{"formula": "GaAl2PAs2", "sg": "P3m1", "case": "at 4 GPa", "xc": "DFT-PBEsol", "volume per atom [Å³ per atom]": 21.0}
{"formula": "AlRhIrTa", "sg": "R3m, no. 160", "xc": "DFT-r2SCAN", "volume per atom [Å³ per atom]": 15.0}
{"formula": "GaInSe2", "sg": "P3m1, no. 156", "case": "P = 1.5 GPa", "xc": "vdW-DF3-opt1", "volume per atom [Å³ per atom]": 25.3}
{"formula": "Ti2Au2Cu2InAl", "sg": "P-4m2", "xc": "DFT-r2SCAN", "volume per atom [Å³ per atom]": 15.8}
{"formula": "V2YLaO8", "sg": "I-4, no. 82", "case": "-2% equibiaxial strain in (100)", "xc": "DFT-r2SCAN", "volume per atom [Å³ per atom]": 12.4}
{"formula": "Mo2CSi", "sg": "Pmn21", "xc": "MACE-MPA-0 (machine-learned potential)", "volume per atom [Å³ per atom]": 12.6}
{"formula": "PbCO2Cl", "sg": "C2/m, no. 12", "xc": "DFT-r2SCAN", "volume per atom [Å³ per atom]": 16.5}
{"formula": "ReVSb4", "sg": "Cm, no. 8", "xc": "PET-OMAD-S (machine-learned potential)", "volume per atom [Å³ per atom]": 20.4}
{"formula": "IrNaSe2", "sg": "R-3m, no. 166", "xc": "GAM", "volume per atom [Å³ per atom]": 21.7}
{"formula": "Ga4N3As", "sg": "P3m1, no. 156", "xc": "GFN1-xTB (tight binding)", "volume per atom [Å³ per atom]": 15.7}
{"formula": "In2PtRhTi2", "sg": "P-6m2, no. 187", "xc": "DFT-HSE06", "volume per atom [Å³ per atom]": 16.8}
{"formula": "ZnY2GeO6", "sg": "R3, no. 146", "xc": "DFT (LDA)", "volume per atom [Å³ per atom]": 11.0}
{"formula": "SnGeSTe", "sg": "R3m, no. 160", "case": "+0.8% equibiaxial strain in (0001)", "xc": "DFT-r2SCAN", "volume per atom [Å³ per atom]": 27.0}
{"formula": "GeSi2", "sg": "I4_1/amd, no. 141", "case": "uniaxially strained by -1% along [100]", "xc": "PET-OMat-S (machine-learned potential)", "volume per atom [Å³ per atom]": 21.2}
{"formula": "TaScMg", "sg": "P3m1, no. 156", "xc": "DFT-HSE06", "volume per atom [Å³ per atom]": 21.1}
{"formula": "Ir2LaCa", "sg": "Fm-3m, no. 225", "xc": "DFT-r2SCAN", "volume per atom [Å³ per atom]": 21.3}